- an O vacancy with added S near the interface of amorphous Al2O3 on amorphous In3GaZn2O8, 0.4 Å into the amorphous Al2O3 from interface 1: HISS (remark: one site in one model; a lower structure may be missing; not checked against measurements) binding energy (positive if bound) relative to a free S atom (charge +2 before and after) 0.65 eV, binding energy (positive if bound) relative to a free S atom (Fermi level at the CBM of amorphous In3GaZn2O8) 2.54 eV
- c-silicon, Ni–Zn defect pair (Niᵢ–Zn_{Si}), M_tot = 2 μ_B at q = 0, M_tot = 1 μ_B at q = -1: HISS (remark: the spin is unsure; such values missed their lab check) vertical emission energy if radiative (electron capture at charge 0) 0.60 eV, vertical photoionization energy (electron release from charge -1) 0.86 eV, vertical emission energy if radiative (hole capture at charge -1) 0.56 eV, vertical photoionization energy (hole release from charge 0) 0.82 eV
- gas-phase reaction ZrF2Cl2 → ZrFCl2 + F: PBE0-D3(BJ) (remark: not checked against measurements) bond dissociation enthalpy at 298 K 624.5 kJ/mol, reaction entropy at 298 K and 1 bar 141 J/(mol K)
- Si3Ge (P-4m2) with P on 3.12% of the Ge sites (3.8×10²⁰ cm⁻³), ordered alloy, periodic array of neutral dopants, at the undoped r2SCAN lattice, no spin-orbit coupling: r2SCAN (remark: not checked against measurements) band velocity relative to the undoped band's (corrected for the array's band folding, at the Fermi surface) 0.99, spectral weight kept by the unfolded band (at the Fermi surface) 92 %, share of the band on P (at the Fermi surface) 4.6 %, share of the band on the replaced atom before doping (at the Fermi surface) 1.3 %
- SiGe (F-43m) with 6.25% of the Ge atoms replaced by Pb (1.5×10²¹ cm⁻³), periodically doped ordered alloy, neutral impurities, r2SCAN cell parameters from before doping, excluding SOC: r2SCAN (remark: not checked against measurements) dopant scattering potential for electrons (rms matrix element times cell volume, between states 1.13 Å⁻¹ apart and 0.07 eV from the band edge) 51 eV Å³
- isolated neutral I–Xe atom pair, spin-polarized (unrestricted), lowest state found: scalar-relativistic r²SCAN expectation value of S² (0.8 Å apart) 8.75, expectation value of S² (0.9 Å apart) 1.56, expectation value of S² (1 Å apart) 0.75, expectation value of S² (1.1 Å apart) 0.75, expectation value of S² (1.2 Å apart) 0.75, expectation value of S² (1.3 Å apart) 0.75
- In-Ga-Zn oxide (amorphous, 5:1:6 metal atomic ratio), In atom (bonded to 7 O; 3.89 Å from the defect) at an O vacancy holding two H (charge 0; as two H on metals; the missing O was bonded to 1 In and 3 Zn; nearest metals Zn at 1.9 Å, Zn at 1.9 Å, In at 2.1 Å, Zn at 2.2 Å and In at 3.6 Å): r2SCAN (remark: not checked against measurements; a learned potential made the glass; with the core hole its sign may differ) initial-state In 1s binding-energy shift (relative to its element's mean in the defect-free film) 0.05 eV, initial-state In 1s binding-energy shift (relative to the same atom without the defect) 0.03 eV
- hexagonal ZnO (zinc oxide) in P6₃mc, hexagonal, inversion boundary (IDB* model) with (101̄0) boundary plane: r2SCAN (remark: not checked against measurements) fault energy 167 mJ/m²
- surface-fluorinated β-Ga₂O₃(010), 11.6 F nm⁻², ligand transfer F* + AlCl3 → Cl* + AlFCl2, which hands Cl to a top Ga atom (originally bonded to 3 F and 2 O), 1.37 nm² surface cell: transition-state theory on ωB97M-V//r²SCAN+rVV10 (remark: r2SCAN+rVV10 missed its lab check on barriers; a higher saddle may lie on the way; the products lie above the transition state; the surface is metastable, as it has a lower form) log10 of the rate constant of crossing the barrier in s⁻¹ (from the adsorbed state, 150 °C) 3.9, log10 of the rate constant of crossing the barrier in s⁻¹ (from the adsorbed state, 250 °C) 5.6, log10 of the rate constant of crossing the barrier in s⁻¹ (from the adsorbed state, 350 °C) 6.8
- wurtzite AlN with Lu on 41.7% of the cation sites, stress-free, one quasi-random Al28Lu20N48 cell, single domain: PBEsol (remark: not checked against measurements) piezoelectric constant e33 2.38 C/m², piezoelectric constant e31 -0.73 C/m², piezoelectric constant e15 -0.29 C/m², piezoelectric constant e31,f of a clamped film -2.40 C/m²
- In-Ga-Zn oxide (amorphous, 3:1:1 metal atomic ratio), Zn atom (bonded to 5 O; 3.36 Å from the defect) at an O vacancy holding one H (charge +1; as H on metal; the missing O was bonded to 2 In and 1 Zn; nearest metals In at 1.8 Å, Zn at 1.9 Å, In at 2.1 Å, In at 3.3 Å and Zn at 3.4 Å): LAK on r²SCAN geometries (remark: such values missed their lab check; a learned potential made the glass; includes a lasting rearrangement of the glass) quadrupole coupling C_Q of ⁶⁷Zn -14.0 MHz
- zincblende zinc selenide, Al atom occupying a Zn lattice site (AlZn): r2SCAN Bader charge of the Al atom (defect charge +1) 2.25 e
- O-precovered Ru(0001) (0.25 ML, hcp sites, 2×2), C atom (bonded to 2 H, C and S) of intact adsorbed HexSH, coverage 0.99 × 10¹⁴ cm⁻²: r²SCAN+rVV10 bond length C-H 1.09 Å, bond length C-C 1.52 Å, bond length C-S 1.83 Å, height above the adsorbate-free surface's top heavy atom 2.2 Å
- amorphous indium zinc oxide with an atomic In:Zn ratio of 1:5, Zn atom (bonded to 4 O; 3.99 Å from the defect) (the higher in coupling of 2 such) at interstitial H (charge -1; as H on metal; nearest metals Zn at 1.6 Å, Zn at 1.7 Å, Zn at 2.7 Å, Zn at 2.7 Å and Zn at 2.8 Å): r2SCAN (remark: such values missed their lab check; a learned potential made the glass; usually not the lowest form at this charge) quadrupole coupling C_Q of ⁶⁷Zn 23.4 MHz, field-gradient asymmetry η 0.58
- α-quartz silica in P3₂21, trigonal, Sn–Mg defect pair (SnSi–MgSi), overall spin moment 1 μB when the defect charge is -1, 0 μB when it is -2, metastable arrangement when it is -2: r2SCAN (remark: such values missed their lab check) relaxation energy (charge -1, from the geometry of charge -2) 0.89 eV, Huang Rhys factor (charge -1, from the geometry of charge -2) 29, effective phonon energy (charge -1, along the -1/-2 configuration coordinate) 21 meV, relaxation energy (charge -2, from the geometry of charge -1) 1.46 eV, Huang Rhys factor (charge -2, from the geometry of charge -1) 53, effective phonon energy (charge -2, along the -1/-2 configuration coordinate) 22 meV
- gas-phase reaction Ru(EtCp)(dmpd) + Si(OH)(NH2)3 → Ru(OSi(NH2)3)(dmpd) + EtCpH, second reactant: a molecular model of a silanol on nitride; surface modeled: silicon nitride; EtCpH: 1-ethylcyclopentadiene, dmpd: 2,4-dimethylpentadienyl: transition-state theory with Eckart tunneling on r²SCAN-D4//ωB97X-D3(BJ) (remark: not checked against measurements; another of the model's groups binds in the highest saddle, which may lie too low; part of the path wasn't followed, so the barrier may be higher) log10 of the rate constant in cm³ molecule⁻¹ s⁻¹ (100 °C, high-pressure limit) -31.7, log10 of the rate constant in cm³ molecule⁻¹ s⁻¹ (200 °C, high-pressure limit) -28.7, log10 of the rate constant in cm³ molecule⁻¹ s⁻¹ (300 °C, high-pressure limit) -26.6, log10 of the rate constant in cm³ molecule⁻¹ s⁻¹ (400 °C, high-pressure limit) -25.2